r²SCAN gives Sn2ZnAuSr2 (No. 187) an interband ε2 (0.5 eV) of 12, an interband ε2 (0.75 eV) of 7.9, an interband ε2 (1 eV) of 22, an interband ε2 (1.25 eV) of 24, an interband ε2 (1.5 eV) of 21 and an interband ε2 (2 eV) of 14. r²SCAN+rVV10 gives In<sub>5</sub>Bi<sub>2</sub>Te (No. 8) an interband ε2 (0.5 eV) of 95, an interband ε2 (0.75 eV) of 55, an interband ε2 (1 eV) of 44, an interband ε2 (1.25 eV) of 43, an interband ε2 (1.5 eV) of 43 and an interband ε2 (2 eV) of 31. r²SCAN+rVV10 gives PdTe<sub>2</sub>Se<sub>2</sub> (No. 12) an interband ε2 (3 eV) of 6.7 and an interband ε2 (5 eV) of 4.6. r²SCAN predicts that LaNiAl<sub>4</sub>Ge<sub>2</sub> (No. 166) has an interband ε2 (3 eV) of 13 and an interband ε2 (5 eV) of 10.